| Compound | Case | Method | Remark | Result |
|---|---|---|---|---|
| ZnTe (F-43m) with P on 1.56% of the Te sites (2.8×10²⁰ cm⁻³) | periodic array of neutral dopants, at the undoped r2SCAN+rVV10 lattice, no spin-orbit coupling | TASK on r²SCAN geometries | the same calculation in HSE06 missed its lab check | calculated band gap change of the undoped host at the same hole concentration in a jellium background 0.000 eV; optical gap widening in a charged cell of the undoped host with as many holes and a uniform negative background 0.199 eV; optical effective mass m*_opt of the dopant-free host with as many holes and a uniform neutralizing background 0.508 m0; bare plasma energy of the undoped host with the same number of holes in jellium 0.869 eV |
| Si3Ge (P-4m2) with P on 0.521% of the Si sites (1.9×10²⁰ cm⁻³) | ordered alloy, periodic array of neutral dopants, site beside 4 Si, at the undoped r2SCAN lattice, site symmetry -42m, no spin-orbit coupling | r²SCAN | the same calculation in HSE06 missed its lab check; another form is close in energy, and other methods may prefer it | calculated band gap change of the undoped host at the same electron concentration in a jellium background 0.001 eV |